DFT results

Calculations on the Sc2SiS (11-20) surface in R-3m (9.2 Å thick film) with r2SCAN yield a mean nearest-neighbour distance of 2.614 Å, a distance between the top and bottom atomic planes of the slab of 7.938 Å and a shortest interatomic contact of 2.556 Å. Calculations on a thin (10-10)-oriented layer of Mg3Y2Au4 (roughly 8 angstroms thick, using the ordered phase's crystallographic axes, outermost gold atoms replaced by silver) with rev-vdW-DF2 (remark: doubtful) yield a DOS near EF (about ±0.2 eV) of 0.558 states/eV per atom.